Relaxed structures from a DFT study of the reaction Ti(NMe2)4 → Ti(NMe2)3* + NMe2* (dissociative adsorption) on bare AlN(10-10)

They can include metastable forms and reference structures, such as a clean host or a free molecule. Learned potentials proposed many of the starting structures, and made any amorphous part.

A slab (Al48C8H24N52Ti), relaxed in r2SCAN+rVV10 with the first 48 atoms held:
133
Lattice="10.556 0 0 -4.6852 8.7729 0 0 0 27.5" pbc="T T F"
N 8.3 0.931 6.001
N 0.482 2.393 6
N 3.22 3.856 6
N 5.958 5.318 6
N -1.861 6.78 6
N 0.877 8.242 6
Al 1.306 0.851 6.201
Al 4.044 2.313 6.201
Al 6.782 3.775 6.202
Al -1.037 5.237 6.201
Al 1.701 6.699 6.201
Al 4.439 8.161 6.201
Al 6.656 0.716 6.763
N 3.024 0.928 6.84
Al -1.162 2.178 6.763
N 5.762 2.39 6.84
Al 1.576 3.64 6.763
N -2.057 3.853 6.84
Al 4.313 5.102 6.763
N 0.681 5.315 6.84
Al -3.505 6.564 6.763
N 3.419 6.777 6.84
Al -0.767 8.026 6.763
N -4.399 8.239 6.84
N 6.92 0.221 8.64
N -0.898 1.683 8.64
N 1.84 3.146 8.64
N 4.577 4.608 8.64
N -3.241 6.07 8.64
N -0.503 7.532 8.64
Al -0.009 0.019 8.68
Al 2.728 1.482 8.68
Al 5.466 2.944 8.681
Al -2.352 4.406 8.681
Al 0.386 5.868 8.68
Al 3.124 7.33 8.68
Al 5.277 0.003 9.512
N 1.644 0.218 9.535
Al 8.015 1.465 9.512
N 4.381 1.68 9.535
Al 0.197 2.927 9.512
N 7.119 3.143 9.536
Al 2.934 4.389 9.512
N -0.699 4.605 9.535
Al 5.673 5.851 9.512
N 2.039 6.067 9.535
Al -2.146 7.314 9.512
N 4.777 7.529 9.535
Al 1.374 0.74 11.347
N 8.285 0.952 11.326
Al 4.098 2.204 11.333
N 0.482 2.416 11.322
Al 6.835 3.654 11.346
N 3.21 3.874 11.315
Al -0.975 5.124 11.342
N 5.935 5.329 11.329
Al 1.765 6.583 11.341
N -1.868 6.807 11.328
Al 4.5 8.047 11.346
N 0.871 8.258 11.31
Al 6.627 0.733 12.19
N 3.029 0.956 12.232
Al -1.173 2.213 12.167
N 5.728 2.403 12.227
Al 1.57 3.689 12.195
N 8.483 3.873 12.208
Al 4.273 5.126 12.206
N 0.664 5.345 12.207
Al 7.028 6.595 12.163
N 3.409 6.802 12.211
Al -0.759 8.061 12.193
N -4.406 8.266 12.22
N 6.911 0.202 13.999
N -0.868 1.667 14.016
N 1.858 3.133 13.996
N 4.571 4.576 14.04
N 7.316 6.041 14.006
N -0.476 7.541 14.017
Al 2.724 1.462 14.057
Al 5.487 2.927 14.056
Al 8.218 4.366 14.073
Al 0.42 5.847 14.075
Al 3.12 7.283 14.074
Al -4.671 8.763 14.092
Al 7.962 1.553 14.619
Al 0.146 3.072 14.634
Al 5.588 5.978 14.622
Al -2.191 7.414 14.609
N 7.131 3.094 14.824
N -0.704 4.608 14.844
Al 5.286 0.021 14.891
N 1.676 0.192 14.863
Al 2.881 4.45 14.906
N 2.044 6.05 14.851
N 4.776 7.526 14.857
N 4.369 1.691 14.99
H 1.399 2.337 16.607
N 3.015 3.727 16.721
H 6.047 4.512 16.657
H 0.904 4.065 16.819
H 2.758 7.838 16.754
N 0.798 8.687 16.787
H 7.381 0.841 16.97
Ti 4.374 1.907 16.994
H 1.916 0.056 17.112
C 1.648 3.297 17.085
H 0.611 6.593 17.062
H -0.919 7.476 17.066
C 2.205 8.662 17.217
H 4.204 5.397 17.313
H 7.503 3.935 17.422
C 0.128 7.522 17.381
C 6.432 4.097 17.589
C 3.331 4.837 17.647
H 2.501 5.548 17.685
N 5.748 2.865 17.908
C 2.076 0.294 18.166
H 1.56 3.123 18.161
N 3.189 1.206 18.342
H 2.281 8.554 18.305
H 6.296 4.832 18.396
H 1.145 0.747 18.54
H 0.126 7.585 18.477
H 3.525 4.466 18.66
H -2.455 8.139 18.736
H 7.375 2.148 19.037
C 6.292 2.31 19.133
H 5.834 1.352 19.379
C 3.238 1.644 19.724
H 3.95 2.452 19.875
H 2.251 2.009 20.045
H 6.137 2.993 19.981
H 3.502 0.815 20.4

A slab (Al48C8H24N52Ti), relaxed in r2SCAN+rVV10 with the first 48 atoms held:
133
Lattice="10.556 0 0 -4.6852 8.7729 0 0 0 27.5" pbc="T T F"
N 8.3 0.931 6.001
N 0.482 2.393 6
N 3.22 3.856 6
N 5.958 5.318 6
N -1.861 6.78 6
N 0.877 8.242 6
Al 1.306 0.851 6.201
Al 4.044 2.313 6.201
Al 6.782 3.775 6.202
Al -1.037 5.237 6.201
Al 1.701 6.699 6.201
Al 4.439 8.161 6.201
Al 6.656 0.716 6.763
N 3.024 0.928 6.84
Al -1.162 2.178 6.763
N 5.762 2.39 6.84
Al 1.576 3.64 6.763
N -2.057 3.853 6.84
Al 4.313 5.102 6.763
N 0.681 5.315 6.84
Al -3.505 6.564 6.763
N 3.419 6.777 6.84
Al -0.767 8.026 6.763
N -4.399 8.239 6.84
N 6.92 0.221 8.64
N -0.898 1.683 8.64
N 1.84 3.146 8.64
N 4.577 4.608 8.64
N -3.241 6.07 8.64
N -0.503 7.532 8.64
Al -0.009 0.019 8.68
Al 2.728 1.482 8.68
Al 5.466 2.944 8.681
Al -2.352 4.406 8.681
Al 0.386 5.868 8.68
Al 3.124 7.33 8.68
Al 5.277 0.003 9.512
N 1.644 0.218 9.535
Al 8.015 1.465 9.512
N 4.381 1.68 9.535
Al 0.197 2.927 9.512
N 7.119 3.143 9.536
Al 2.934 4.389 9.512
N -0.699 4.605 9.535
Al 5.673 5.851 9.512
N 2.039 6.067 9.535
Al -2.146 7.314 9.512
N 4.777 7.529 9.535
N 8.305 0.953 11.312
Al 4.095 2.2 11.324
N 0.47 2.422 11.346
Al 6.843 3.669 11.326
N 3.204 3.868 11.313
N 5.941 5.339 11.318
Al 1.755 6.578 11.345
N -1.872 6.795 11.323
Al 4.508 8.052 11.343
N 0.866 8.259 11.317
Al 1.372 0.751 11.36
Al -0.979 5.106 11.357
Al 6.669 0.731 12.17
Al 9.367 2.197 12.221
N 5.754 2.394 12.168
Al 1.574 3.681 12.224
N 8.462 3.861 12.242
Al 4.265 5.15 12.169
N 0.659 5.335 12.224
Al 7.027 6.603 12.17
N 3.401 6.814 12.192
Al -0.779 8.053 12.171
N -4.405 8.278 12.231
N 3.036 0.961 12.255
Al 5.47 2.952 13.921
N 6.95 0.21 13.972
N 4.572 4.592 13.952
N 7.329 6.039 14.002
N -0.498 7.514 14.014
Al -0.004 0.013 14.114
Al 2.765 1.473 14.123
N 9.621 1.681 14.071
N 1.876 3.133 14.054
Al 8.19 4.348 14.099
Al 0.417 5.817 14.102
Al 3.134 7.281 14.068
Al 5.275 0.066 14.624
Al 5.601 5.954 14.605
Al -2.217 7.424 14.638
Al 0.143 3.043 14.672
N 2.047 6.051 14.845
N 4.793 7.499 14.833
N 1.672 0.21 14.882
Al 7.922 1.518 14.907
N 6.987 3.15 14.937
Al 2.938 4.469 14.915
N -0.718 4.581 14.871
N 4.509 1.682 14.958
H 7.786 4.778 16.592
H 2.293 2.118 16.703
Ti 5.614 2.547 16.689
N 3.519 3.863 16.668
H 3.377 0.391 16.801
N 7.673 1.22 16.751
H 2.127 8.046 16.836
H 3.869 8.086 17.014
H 8.878 2.941 17.058
H 4.402 5.737 17.186
C 2.442 3.048 17.254
H 1.486 3.605 17.266
C 2.95 8.623 17.271
H 9.673 1.392 17.442
H 2.657 5.669 17.399
C 8.721 1.946 17.483
C 7.277 4.973 17.532
C 3.58 5.085 17.497
H 6.762 5.951 17.481
H -0.247 7.989 17.637
C 3.949 0.205 17.707
N 6.355 3.907 17.871
N 4.922 1.252 17.962
H 2.668 2.784 18.295
H -2.505 5.077 18.307
H 2.831 8.615 18.357
H 3.229 0.135 18.536
H 8.463 2.076 18.542
H 3.716 4.836 18.551
C 5.494 1.025 19.278
C 5.954 4.093 19.256
H 6.409 1.594 19.428
H 5.684 5.14 19.448
H 1.039 8.736 19.429
H 5.101 3.473 19.521
H 6.787 3.849 19.933
H 4.777 1.309 20.064

A slab (Al48C8H24N52Ti), relaxed in r2SCAN+rVV10 with the first 48 atoms held:
133
Lattice="10.556 0 0 -4.6852 8.7729 0 0 0 27.5" pbc="T T F"
N 8.3 0.931 6.001
N 0.482 2.393 6
N 3.22 3.856 6
N 5.958 5.318 6
N -1.861 6.78 6
N 0.877 8.242 6
Al 1.306 0.851 6.201
Al 4.044 2.313 6.201
Al 6.782 3.775 6.202
Al -1.037 5.237 6.201
Al 1.701 6.699 6.201
Al 4.439 8.161 6.201
Al 6.656 0.716 6.763
N 3.024 0.928 6.84
Al -1.162 2.178 6.763
N 5.762 2.39 6.84
Al 1.576 3.64 6.763
N -2.057 3.852 6.84
Al 4.313 5.102 6.763
N 0.681 5.315 6.84
Al -3.505 6.564 6.763
N 3.419 6.777 6.84
Al -0.767 8.026 6.763
N -4.399 8.239 6.84
N 6.92 0.221 8.64
N -0.898 1.683 8.64
N 1.84 3.146 8.64
N 4.577 4.608 8.64
N -3.241 6.07 8.64
N -0.503 7.532 8.64
Al -0.01 0.019 8.68
Al 2.728 1.482 8.68
Al 5.466 2.944 8.681
Al -2.352 4.406 8.681
Al 0.386 5.868 8.68
Al 3.124 7.33 8.68
Al 5.277 0.003 9.512
N 1.644 0.218 9.535
Al 8.015 1.465 9.512
N 4.381 1.68 9.535
Al 0.197 2.927 9.512
N 7.119 3.143 9.536
Al 2.934 4.389 9.512
N -0.699 4.605 9.535
Al 5.673 5.851 9.512
N 2.038 6.067 9.535
Al -2.146 7.314 9.512
N 4.776 7.529 9.535
Al 1.376 0.739 11.346
N 8.282 0.952 11.328
Al 4.104 2.207 11.333
N 0.485 2.418 11.329
Al 6.836 3.656 11.347
N 3.21 3.873 11.315
Al -0.976 5.123 11.346
N 5.939 5.33 11.322
Al 1.762 6.582 11.342
N -1.87 6.804 11.326
Al 4.498 8.047 11.342
N 0.867 8.256 11.31
Al 6.623 0.728 12.193
N 3.031 0.963 12.228
Al -1.175 2.214 12.163
N 5.735 2.401 12.231
Al 1.578 3.687 12.206
N 8.481 3.874 12.221
Al 4.275 5.134 12.194
N 0.666 5.337 12.211
Al 7.028 6.594 12.167
N 3.403 6.808 12.207
Al -0.766 8.061 12.19
N -4.407 8.264 12.208
N 6.897 0.204 14.017
N -0.875 1.667 14.007
N 1.869 3.134 14.041
N 4.578 4.585 13.995
N 7.312 6.036 14.016
N -0.482 7.529 13.998
Al 2.729 1.455 14.057
Al 5.484 2.937 14.056
Al 8.214 4.37 14.093
Al 0.427 5.844 14.074
Al 3.121 7.291 14.075
Al -4.67 8.759 14.074
Al 7.957 1.559 14.609
Al 0.138 3.068 14.623
Al 5.581 5.975 14.633
Al -2.189 7.407 14.619
N 1.677 0.181 14.826
N 4.776 7.535 14.844
Al 5.258 0.006 14.891
N 7.122 3.102 14.863
Al 2.915 4.469 14.905
N -0.696 4.604 14.858
N 2.049 6.054 14.851
N 4.379 1.697 14.99
H 5.504 4.519 16.599
H 1.105 1.887 16.664
N 3.447 3.959 16.719
H 4.349 5.898 16.809
H 0.148 6.458 16.756
N 0.549 8.557 16.787
Ti 4.203 1.819 16.993
H -1.285 7.511 16.97
H 7.2 0.526 17.067
H 7.119 2.816 17.114
C 4.57 4.853 17.078
H 2.387 7.537 17.067
C -0.221 7.38 17.218
H 1.399 3.91 17.314
H 0.777 0.353 17.424
C 1.888 8.459 17.383
C 1.239 1.334 17.594
C 2.352 4.321 17.647
H 2.227 5.406 17.682
N 2.642 1.216 17.911
C 6.827 2.825 18.166
H 4.766 4.833 18.154
N 5.449 2.411 18.338
H -0.175 7.257 18.306
H 0.703 1.853 18.402
H 6.967 3.854 18.531
H 1.835 8.499 18.479
H 7.509 2.186 18.747
H 2.551 3.955 18.661
H -2.354 8.245 19.05
C 2.802 0.46 19.139
H 3.854 0.305 19.381
C 5.049 2.626 19.716
H 3.979 2.498 19.858
H 2.327 0.975 19.987
H 5.304 3.648 20.031
H 5.576 1.943 20.401

A slab (Al48C8H24N52Ti), relaxed in r2SCAN+rVV10 with the first 48 atoms held:
133
Lattice="10.556 0 0 -4.6852 8.7729 0 0 0 27.5" pbc="T T F"
N 8.3 0.931 6.001
N 0.482 2.393 6
N 3.22 3.856 6
N 5.958 5.318 6
N -1.861 6.78 6
N 0.877 8.242 6
Al 1.306 0.851 6.201
Al 4.044 2.313 6.201
Al 6.782 3.775 6.202
Al -1.037 5.237 6.201
Al 1.701 6.699 6.201
Al 4.439 8.161 6.201
Al 6.656 0.716 6.763
N 3.024 0.928 6.84
Al -1.162 2.178 6.763
N 5.762 2.39 6.84
Al 1.576 3.64 6.763
N -2.057 3.853 6.84
Al 4.313 5.102 6.763
N 0.681 5.315 6.84
Al -3.505 6.564 6.763
N 3.419 6.777 6.84
Al -0.767 8.026 6.763
N -4.399 8.239 6.84
N 6.92 0.221 8.64
N -0.898 1.683 8.64
N 1.84 3.146 8.64
N 4.577 4.608 8.64
N -3.241 6.07 8.64
N -0.503 7.532 8.64
Al -0.009 0.019 8.68
Al 2.728 1.482 8.68
Al 5.466 2.944 8.681
Al -2.352 4.406 8.681
Al 0.386 5.868 8.68
Al 3.124 7.33 8.68
Al 5.277 0.003 9.512
N 1.644 0.218 9.535
Al 8.015 1.465 9.512
N 4.381 1.68 9.535
Al 0.197 2.927 9.512
N 7.119 3.143 9.536
Al 2.934 4.389 9.512
N -0.699 4.605 9.535
Al 5.673 5.851 9.512
N 2.039 6.067 9.535
Al -2.146 7.314 9.512
N 4.777 7.529 9.535
Al 1.358 0.742 11.32
N 8.293 0.949 11.328
Al 4.108 2.205 11.325
N 0.479 2.422 11.325
N 3.211 3.872 11.315
Al -0.984 5.122 11.341
N 5.938 5.339 11.329
Al 1.771 6.594 11.342
N -1.872 6.799 11.325
N 0.866 8.264 11.319
Al 6.825 3.656 11.352
Al 4.511 8.045 11.356
Al 6.63 0.74 12.192
N 3.004 0.942 12.168
Al -1.172 2.209 12.169
N 5.728 2.404 12.241
Al 1.567 3.71 12.188
N 8.475 3.863 12.217
Al 4.279 5.123 12.214
N 0.662 5.35 12.187
Al -3.518 6.594 12.188
N 3.419 6.806 12.214
Al -0.773 8.046 12.211
N -4.384 8.281 12.253
Al 2.727 1.515 13.91
N 6.949 0.212 14.007
N -0.841 1.66 14.039
N 1.843 3.161 14.009
N 4.56 4.572 14.026
Al 0.431 5.859 14.042
N 7.292 6.043 14.006
N -0.476 7.525 14.016
Al 5.427 2.893 14.109
Al 8.178 4.361 14.073
Al 3.15 7.294 14.082
Al -4.631 8.753 14.112
Al 7.973 1.574 14.633
Al 0.129 3.109 14.613
Al 5.581 5.944 14.661
Al 5.31 0.032 14.846
N -0.726 4.633 14.81
N 2.036 6.083 14.825
Al -2.102 7.204 14.828
N 4.28 1.585 14.854
N 7.102 3.096 14.872
N 4.812 7.53 14.875
N 1.801 0.226 14.97
Al 2.894 4.488 14.959
Ti 3.097 0.546 16.431
N 3.269 4.034 16.734
H 5.365 4.267 16.678
N -1.979 7.176 16.727
N 5.228 0.088 16.796
H 6.483 7.578 16.848
H 0.207 1.494 16.91
H -0.107 6.207 16.904
H 1.628 7.05 16.935
H 6.131 2.033 16.986
H 1.216 4.087 17.209
H 6.969 5.906 17.228
H 4.432 2.055 17.285
C 4.495 4.564 17.284
C -3.307 6.967 17.324
C 5.333 1.419 17.423
H 4.485 5.67 17.382
C -1.05 6.289 17.43
H -1.471 5.278 17.468
C 1.461 7.96 17.51
H 2.439 8.453 17.6
C 2.191 4.304 17.659
N 2.01 1.083 17.885
C 0.602 1.395 17.925
H 2.159 5.36 17.978
H 4.7 4.174 18.297
H 0.034 0.591 18.416
H -3.296 7.191 18.397
H 5.503 1.308 18.498
H 0.404 2.326 18.47
H -0.879 6.635 18.457
H 1.117 7.722 18.524
H 2.277 3.699 18.575
H 3.571 0.43 19.14
C 2.581 0.893 19.202
H 2.691 1.84 19.748
H 1.952 0.226 19.807

A slab (Al48C8H24N52Ti), relaxed in r2SCAN+rVV10 with the first 48 atoms held:
133
Lattice="10.556 0 0 -4.6852 8.7729 0 0 0 27.5" pbc="T T F"
N 8.3 0.931 6.001
N 0.482 2.393 6
N 3.22 3.856 6
N 5.958 5.318 6
N -1.861 6.78 6
N 0.877 8.242 6
Al 1.306 0.851 6.201
Al 4.044 2.313 6.201
Al 6.782 3.775 6.202
Al -1.037 5.237 6.201
Al 1.701 6.699 6.201
Al 4.439 8.161 6.201
Al 6.656 0.716 6.763
N 3.024 0.928 6.84
Al -1.162 2.178 6.763
N 5.762 2.39 6.84
Al 1.576 3.64 6.763
N -2.057 3.853 6.84
Al 4.313 5.102 6.763
N 0.681 5.315 6.84
Al -3.505 6.564 6.763
N 3.419 6.777 6.84
Al -0.767 8.026 6.763
N -4.399 8.239 6.84
N 6.92 0.221 8.64
N -0.898 1.683 8.64
N 1.84 3.146 8.64
N 4.577 4.608 8.64
N -3.241 6.07 8.64
N -0.503 7.532 8.64
Al -0.009 0.019 8.68
Al 2.728 1.482 8.68
Al 5.466 2.944 8.681
Al -2.352 4.406 8.681
Al 0.386 5.868 8.68
Al 3.124 7.33 8.68
Al 5.277 0.003 9.512
N 1.644 0.218 9.535
Al 8.015 1.465 9.512
N 4.381 1.68 9.535
Al 0.197 2.927 9.512
N 7.119 3.143 9.536
Al 2.934 4.389 9.512
N -0.699 4.605 9.535
Al 5.673 5.851 9.512
N 2.039 6.067 9.535
Al -2.146 7.314 9.512
N 4.777 7.529 9.535
N 8.28 0.948 11.328
Al 4.096 2.201 11.316
N 0.467 2.405 11.331
Al 6.851 3.665 11.319
N 3.211 3.879 11.311
Al -0.989 5.129 11.345
N 5.956 5.336 11.317
Al 1.752 6.589 11.34
N -1.881 6.809 11.335
Al 4.509 8.06 11.341
N 0.861 8.257 11.319
Al 1.382 0.733 11.369
Al 4.292 5.177 12.149
Al 6.644 0.698 12.232
Al 9.362 2.191 12.202
N 5.759 2.38 12.155
Al 1.557 3.67 12.162
N 8.471 3.868 12.229
N 0.659 5.33 12.211
Al 7.022 6.597 12.227
N 3.4 6.826 12.192
Al -0.774 8.066 12.21
N -4.407 8.269 12.227
N 3.047 0.984 12.266
Al 5.464 2.944 13.865
N 4.563 4.576 13.923
N 9.647 1.662 14.031
N 1.883 3.111 14.024
N -0.52 7.556 14.007
N 6.905 0.203 14.069
Al 2.799 1.453 14.135
Al -2.34 4.394 14.066
Al 0.368 5.865 14.067
N 7.306 6.042 14.061
Al 3.169 7.321 14.068
Al 5.876 8.741 14.107
Al 0.146 3.027 14.631
Al 2.859 4.553 14.562
Al -2.214 7.427 14.73
N 7.047 3.131 14.847
N -0.692 4.573 14.85
N 2.032 6.077 14.787
N 1.661 0.243 14.862
Al 7.991 1.486 14.861
Al 5.602 5.851 14.871
N 4.802 7.474 14.863
Al 0.609 8.675 15.018
N 4.578 1.772 15.102
Ti 5.878 2.64 16.425
N 5.648 4.841 16.593
H -1.585 7.117 16.592
H 3.099 0.136 16.762
N 7.846 1.547 16.768
H -1.697 3.425 16.773
N 0.343 8.036 16.782
H 3.549 4.636 16.943
H 7.725 5.161 16.861
H 2.767 8.276 16.999
H 1.929 6.668 17.122
C -1.042 8.023 17.08
H -0.7 2.028 17.218
C 8.851 2.476 17.307
C 4.424 5.167 17.347
H 0.343 5.973 17.271
H 4.201 6.239 17.286
C 6.786 5.331 17.39
C 7.915 0.311 17.547
H 3.514 2.088 17.51
C 0.926 6.887 17.468
H 6.688 6.41 17.577
H 8.964 0.031 17.704
H -1.262 7.826 18.14
N 5.444 2.445 18.293
H 8.703 2.667 18.375
H 6.836 4.832 18.366
H 4.516 4.867 18.394
H 7.417 0.408 18.516
C 4.035 2.141 18.471
H 0.934 7.057 18.557
H 3.904 1.172 18.97
H 3.536 2.907 19.083
H 7.149 2.769 19.474
C 6.091 2.537 19.574
H 6.003 1.591 20.131
H 5.63 3.316 20.201

A slab (Al48C8H24N52Ti), relaxed in r2SCAN+rVV10 with the first 48 atoms held:
133
Lattice="10.556 0 0 -4.6852 8.7729 0 0 0 27.5" pbc="T T F"
N 8.3 0.931 6.001
N 0.482 2.393 6
N 3.22 3.856 6
N 5.958 5.318 6
N -1.861 6.78 6
N 0.877 8.242 6
Al 1.306 0.851 6.201
Al 4.044 2.313 6.201
Al 6.782 3.775 6.202
Al -1.037 5.237 6.201
Al 1.701 6.699 6.201
Al 4.439 8.161 6.201
Al 6.656 0.716 6.763
N 3.024 0.928 6.84
Al -1.162 2.178 6.763
N 5.762 2.39 6.84
Al 1.576 3.64 6.763
N -2.057 3.852 6.84
Al 4.313 5.102 6.763
N 0.681 5.315 6.84
Al -3.505 6.564 6.763
N 3.419 6.777 6.84
Al -0.767 8.026 6.763
N -4.399 8.239 6.84
N 6.92 0.221 8.64
N -0.898 1.683 8.64
N 1.84 3.146 8.64
N 4.577 4.608 8.64
N -3.241 6.07 8.64
N -0.503 7.532 8.64
Al -0.01 0.019 8.68
Al 2.728 1.482 8.68
Al 5.466 2.944 8.681
Al -2.352 4.406 8.681
Al 0.386 5.868 8.68
Al 3.124 7.33 8.68
Al 5.277 0.003 9.512
N 1.644 0.218 9.535
Al 8.015 1.465 9.512
N 4.381 1.68 9.535
Al 0.197 2.927 9.512
N 7.119 3.143 9.536
Al 2.934 4.389 9.512
N -0.699 4.605 9.535
Al 5.673 5.851 9.512
N 2.038 6.067 9.535
Al -2.146 7.314 9.512
N 4.776 7.529 9.535
N 8.28 0.948 11.329
Al 4.096 2.2 11.316
N 0.464 2.403 11.334
Al 6.85 3.665 11.319
N 3.211 3.879 11.312
Al -0.989 5.129 11.343
N 5.956 5.336 11.317
Al 1.754 6.59 11.339
N -1.882 6.809 11.334
Al 4.51 8.061 11.341
N 0.863 8.258 11.32
Al 1.381 0.733 11.37
Al 4.293 5.178 12.149
Al 6.646 0.698 12.234
Al 9.359 2.189 12.208
N 5.76 2.379 12.154
Al 1.556 3.669 12.161
N 8.471 3.868 12.227
N 0.659 5.33 12.204
Al 7.021 6.597 12.227
N 3.402 6.827 12.193
Al -0.775 8.067 12.207
N -4.408 8.27 12.232
N 3.047 0.984 12.266
Al 5.466 2.942 13.864
N 4.568 4.576 13.924
N 9.64 1.66 14.044
N 1.882 3.106 14.022
N -0.519 7.557 14.001
N 6.906 0.204 14.072
Al 2.801 1.45 14.138
Al -2.34 4.395 14.06
Al 0.37 5.867 14.056
N 7.304 6.043 14.06
Al 3.169 7.321 14.071
Al 5.877 8.742 14.114
Al 0.146 3.028 14.628
Al 2.861 4.547 14.557
Al -2.21 7.424 14.727
N 7.049 3.134 14.846
N -0.69 4.578 14.837
N 2.035 6.069 14.77
N 1.665 0.238 14.869
Al 7.983 1.482 14.883
Al 5.602 5.853 14.874
N 4.799 7.477 14.875
Al 0.607 8.681 15.012
N 4.578 1.772 15.102
Ti 5.876 2.668 16.425
H -1.569 3.395 16.628
N 5.653 4.85 16.599
H -1.553 7.058 16.582
H 3.101 0.075 16.793
N 7.823 1.607 16.811
N 0.358 8.013 16.765
H 7.739 5.115 16.861
H 3.552 4.677 16.954
H 0.508 5.927 17.146
H 2.035 6.778 17.112
C -1.023 7.962 17.082
H -0.678 1.961 17.2
C 8.913 2.499 17.244
H 4.234 6.259 17.32
H 3.881 8.473 17.344
C 4.439 5.183 17.364
C 6.805 5.314 17.39
C 0.999 6.875 17.415
H 3.483 2.098 17.518
H 6.736 6.397 17.57
C 7.838 0.438 17.702
H 2.165 8.771 17.732
H -1.22 7.741 18.142
N 5.421 2.441 18.283
H 8.788 2.809 18.288
H 6.842 4.822 18.37
H 4.531 4.865 18.406
C 4.013 2.141 18.474
H 0.942 6.988 18.511
H 8.114 0.733 18.719
H 3.885 1.167 18.965
H 3.523 2.902 19.1
H 7.149 2.75 19.428
C 6.096 2.503 19.551
H 6.035 1.541 20.082
H 5.644 3.261 20.21
